Calculated properties

[rev-vdW-DF2] monoclinic TaMo2W3Al2 [C2], (001)-plane biaxial strain: -1%: density of states N(E) averaged over approximately EF ± 0.2 eV = 0.303 states/eV per atom
[DFT (PBEsol)] HfTa [Pm-3m], -2.25% biaxial strain in the (001) plane: density of states N(E) averaged over approximately EF ± 0.2 eV = 1.784 states/eV per atom, mean Fermi velocity ⟨vF⟩ = 4.390 10⁵ m/s, direction-averaged in-plane stress σip (positive for tension) = -1.634 GPa
[HSE06+D3] monoclinic AlGa3S4Cl4 [Cm]: mass per unit volume = 2.853 g/cm3, mean nearest-neighbour (NN) spacing = 2.174 angstrom, a = 10.56 angstrom, b lattice parameter = 7.322 angstrom, c-axis lattice parameter = 7.622 angstrom, β (conventional cell) = 90.04 °
[MACE-MPA-0 (machine-learned potential)] tetragonal Fe2InSi [P4/mmm]: elastic tensor component C44 = 66.32 GPa, Hill-averaged Poisson ratio = 0.280, longitudinal wave velocity of the polycrystalline aggregate = 4.613 km/s, aggregate shear-wave velocity VS = 2.550 km/s, elastic-constant Debye temperature TD = 354.7 K
[DFT-LDA] I2Br [C2]: calculated Eg (direct) = 1.361 eV
[HSE06 hybrid DFT] Mn2GeSe4 [I-42m]: net magnetization = 0.00 μ_B/atom
[PET-MAD-S 1.6 (machine-learned potential)] monoclinic CsSiH [P21/m]: enthalpy of formation = -0.15 eV atom⁻¹
[DFT (PBEsol)] tetragonal Ti2Fe2RhPdAl2 [P-4m2]: net magnetization = 0.03 μ_B/atom